Crystal, Method, Remark, Reaction energy (each species adsorbed separately) [eV]
CHC(O)O* → CC(O)O* + H* on Mo(321), rev-vdW-DF2, not checked against measurements, -0.53
CH3CH2CH2* → CH3CH2CH* + H* on Ru(10-11), rev-vdW-DF2, not checked against measurements, -0.48